DFT results

Compound & Case & Functional & Remark & Result \\
\hline
the reaction HCOOH* → HCO* + OH* on Ir(111) precovered with 1.2 (EtCp) per nm² & 1.61 nm² cell & optB88-vdW//rev-vdW-DF2 & the same calculation in rev-vdW-DF2 missed its lab check on clean surfaces' barriers; any barrier to entering the layer is left out & TS energy vs. gas-phase reactant -0.41 eV \\
reaction Rh(cod)(Cp)* → Rh(cod)* + (Cp)* on Rh(211) precovered with 1.1 (Cp) per nm² & 1.78 nm² cell, cod: 1,5-cyclooctadiene & RPBE//rev-vdW-DF2 & - & TS energy vs. gas-phase reactant 1.51 eV; change in transition-state energy from the clean surface, with both energies relative to the gas 1.24 eV \\
reaction TiCpCl3* → Ti(cyclo[CCHCHCHCH])Cl3* + H* on Al-terminated Al3Ti(110) precovered with 17.1 Al per nm² & 1.4 nm² cell & r²SCAN+rVV10//rev-vdW-DF2 & the same calculation in rev-vdW-DF2 missed its lab check on clean surfaces' barriers; the surface itself rearranges; the barrier may be too low, as DFT didn't follow the whole path; DFT didn't follow the whole path & TS energy vs. gas-phase reactant 0.21 eV; change in transition-state energy from the clean surface, with both energies relative to the gas 0.30 eV \\
bond-breaking step N$_2$H$_4$* → NH$_2$NH* + hydrogen adatom on molybdenum (110) with a preadsorbed PF$_3$ density of 3.6 nm⁻² & 1.12 nm² cell & optB88-vdW//rev-vdW-DF2 & the same calculation in rev-vdW-DF2 missed its lab check on clean surfaces' barriers; the barrier may be too high, as the path starts above the reactants' lowest state; any barrier to entering the layer is left out & TS energy vs. gas-phase reactant -1.46 eV \\
the reaction Mo(CO)6* → Mo(CO)5* + CO* on Si-terminated tetragonal MoSi2(112) precovered with 4.8 CH3 per nm² & 1.65 nm² cell & RPBE//rev-vdW-DF2 & the surface itself rearranges; the layer rearranges into a higher form than its reference, and a lower one may exist & TS energy vs. gas-phase reactant 5.01 eV \\
reaction ScCp2Cl* → Sc(cyclo[CCHCHCHCH])CpCl* + H* on Al/Sc-terminated Al3Sc(111) precovered with 10.3 Sc per nm² & 2.03 nm² cell & r²SCAN+rVV10//rev-vdW-DF2 & the same calculation in rev-vdW-DF2 missed its lab check on clean surfaces' barriers; the surface itself rearranges & TS energy vs. gas-phase reactant -3.24 eV \\
surface step chd* → cyclo[CH$_2$CHCHCHCHCH]* + H* on the Ru(0001) surface carrying 5.9 preadsorbed Cl per nm² & 1.02 nm² cell, chd: 1,3-cyclohexadiene & r²SCAN+rVV10//rev-vdW-DF2 & the same calculation in rev-vdW-DF2 missed its lab check on clean surfaces' barriers; any barrier to entering the layer is left out & TS energy vs. gas-phase reactant -1.26 eV \\
SiCl$_4$* dissociation to SiCl$_3$* + Cl* on the (110) face of Si-terminated Mo$_3$Si carrying 3.0 CO per nm² & 1.35 nm² cell & r²SCAN+rVV10//rev-vdW-DF2 & the same calculation in rev-vdW-DF2 missed its lab check on clean surfaces' barriers; any barrier to entering the layer is left out; DFT didn't follow the whole path & TS energy vs. gas-phase reactant -0.07 eV \\
reaction Cu(P(CH3)3)(acac)* → Cu(P(CH3)3)* + acac* on Al-terminated θ-CuAl2(001) precovered with 5.5 CH3 per nm² & 1.83 nm² cell, acac: acetylacetonate & RPBE//rev-vdW-DF2 & the surface itself rearranges; the layer rearranges into a higher form than its reference, and a lower one may exist; only an estimate, as no saddle converged & TS energy vs. gas-phase reactant 0.53 eV \\
reaction HI* → H* + I* on Ru/Si-terminated CsCl-type RuSi(110) precovered with 5.1 I per nm² & 0.97 nm² cell & r²SCAN+rVV10//rev-vdW-DF2 & the same calculation in rev-vdW-DF2 missed its lab check on clean surfaces' barriers; any barrier to entering the layer is left out & TS energy vs. gas-phase reactant -0.24 eV \\
reaction SiH3Cl* → SiH3* + Cl* on Si-terminated PtSi(011) (axes b < a < c) precovered with 6.3 Cl per nm² & 1.58 nm² cell & RPBE//rev-vdW-DF2 & the surface itself rearranges & TS energy vs. gas-phase reactant 3.04 eV; change in transition-state energy from the clean surface, with both energies relative to the gas 2.16 eV \\
NiCl$_2$* → NiCl* + Cl* on Al/Ni-terminated NiAl(110) with 7.5 preadsorbed CH$_3$ per nm² & 0.94 nm² cell & r²SCAN+rVV10//rev-vdW-DF2 & the same calculation in rev-vdW-DF2 missed its lab check on clean surfaces' barriers; the layer has a lower arrangement that the search missed; the saddle has no imaginary mode on a rigid slab; the layer rearranges into a higher form than its reference, and a lower one may exist; the barrier may be too low, as DFT didn't follow the whole path & TS energy vs. gas-phase reactant -1.49 eV; change in transition-state energy from the clean surface, with both energies relative to the gas 1.07 eV \\
reaction NiCp(NO)* → Ni(NO)* + (Cp)* on Ni-terminated δ-Ni2Si(100) (axes b < a < c) precovered with 13.4 Si per nm² & 1.05 nm² cell & optB88-vdW//rev-vdW-DF2 & the same calculation in rev-vdW-DF2 missed its lab check on clean surfaces' barriers; the barrier may be too high, as the path starts above the reactants' lowest state; the surface itself rearranges; DFT didn't follow the whole path & TS energy vs. gas-phase reactant -1.34 eV \\
H elimination from adsorbed SiH$_3$CH$_3$ to adsorbed SiH$_2$CH$_3$ on Si-terminated CoSi$_2$(111) carrying 4.0 Cp/nm² & 1.49 nm² cell & RPBE//rev-vdW-DF2 & the layer has a lower arrangement that the search missed; the barrier may be too high, as the path starts above the reactants' lowest state; the saddle is mainly another motion than the bond's breaking & TS energy vs. gas-phase reactant 2.09 eV \\
reaction TiI4* → TiI3* + I* on Al-terminated γ-TiAl(110) precovered with 3.7 CH3CH(CH2)CH3 per nm² & 1.37 nm² cell & RPBE//rev-vdW-DF2 & the surface itself rearranges; the layer rearranges into a higher form than its reference, and a lower one may exist; may include a further rebuilding of the surface; DFT didn't follow the whole path & TS energy vs. gas-phase reactant 3.74 eV \\
reaction Si2Cl6* → 2 SiCl3* on Co/Si-terminated CoSi(100) precovered with 0.6 iPr-dad per nm² & 1.56 nm² cell, iPr-dad: 1,4-diisopropyl-1,4-diazabutadiene & RPBE//rev-vdW-DF2 & the saddle is mainly another motion than the bond's breaking; further bonds break past the saddle & TS energy vs. gas-phase reactant 0.77 eV \\